First-principles data

## Br4Cs2S2U (C2/m, #12)
r2SCAN shifted to the HSE06 gap+SOC results
refractive index n (λ → ∞): 2.01
optical permittivity ε_opt: 4.06
real refractive index (589 nm): 2.16
long-wavelength Δn: 0.206
birefringence (λ = 589 nm): 0.247
direct optical absorption onset E_onset at 1 μm⁻¹: 2.33 eV

## CuLaS3Sn (Pnma, #62)
r2SCAN shifted to the HSE06 gap results
refractive index n (λ → ∞): 3.09
optical permittivity ε_opt: 9.55
real refractive index (589 nm): 3.58
long-wavelength Δn: 0.316
birefringence (λ = 589 nm): 0.662
direct optical absorption onset E_onset at 1 μm⁻¹: 1.51 eV

## C12H18 (R-3, #148)
r2SCAN+rVV10 shifted to the HSE06 gap results
refractive index n (λ → ∞): 1.74
optical permittivity ε_opt: 3.01
real refractive index (589 nm): 1.77
long-wavelength Δn: 0.248
birefringence (λ = 589 nm): 0.283
ν_d: 27

## C6H7Br2N (P21/c, #14)
r2SCAN+rVV10 shifted to the HSE06 gap results
refractive index n (λ → ∞): 1.84
optical permittivity ε_opt: 3.37
real refractive index (589 nm): 1.90
long-wavelength Δn: 0.161
birefringence (λ = 589 nm): 0.188
ν_d: 16

## Na2(NH3)H2 (Cm)
r2SCAN+rVV10 shifted to the HSE06 gap results
refractive index n (λ → ∞): 1.56
optical permittivity ε_opt: 2.43
real refractive index (589 nm): 1.60
long-wavelength Δn: 0.060
birefringence (λ = 589 nm): 0.067
ν_d: 22

## HoSI (Pmmn)
r2SCAN+rVV10 shifted to the HSE06 gap results
refractive index n (λ → ∞): 2.18
optical permittivity ε_opt: 4.75
real refractive index (589 nm): 2.29
long-wavelength Δn: 0.094
birefringence (λ = 589 nm): 0.120
ν_d: 15

## C8H6N4O2 (P21/c, #14)
r2SCAN+rVV10 shifted to the HSE06 gap results
refractive index n (λ → ∞): 1.81
optical permittivity ε_opt: 3.29
real refractive index (589 nm): 1.86
long-wavelength Δn: 0.337
birefringence (λ = 589 nm): 0.377
ν_d: 22

## Br2PdS2Se4 (P-1, #2)
r2SCAN+rVV10 shifted to the HSE06 gap results
refractive index n (λ → ∞): 2.66
optical permittivity ε_opt: 7.07
real refractive index (589 nm): 3.08
long-wavelength Δn: 0.649
birefringence (λ = 589 nm): 1.007
direct optical absorption onset E_onset at 1 μm⁻¹: 1.99 eV

## Be2F6Mg (C2/c, #15)
r2SCAN shifted to the HSE06 gap results
refractive index n (λ → ∞): 1.34
optical permittivity ε_opt: 1.80
real refractive index (589 nm): 1.34
long-wavelength Δn: 0.003
birefringence (λ = 589 nm): 0.003
ν_d: 150

## CaF6RbSc (Imma, #74)
r2SCAN shifted to the HSE06 gap results
refractive index n (λ → ∞): 1.39
optical permittivity ε_opt: 1.94
real refractive index (589 nm): 1.40
long-wavelength Δn: 0.012
birefringence (λ = 589 nm): 0.012
ν_d: 82

## K3Na2TlCl6 (C2/m)
r2SCAN+rVV10 shifted to the HSE06 gap results
refractive index n (λ → ∞): 1.67
optical permittivity ε_opt: 2.79
real refractive index (589 nm): 1.70
long-wavelength Δn: 0.013
birefringence (λ = 589 nm): 0.013
ν_d: 33

## KPdCmO3 (C2/m, #12)
r2SCAN shifted to the HSE06 gap results
refractive index n (λ → ∞): 2.22
optical permittivity ε_opt: 4.93
real refractive index (589 nm): 2.34
long-wavelength Δn: 0.298
birefringence (λ = 589 nm): 0.402
direct optical absorption onset E_onset at 1 μm⁻¹: 2.59 eV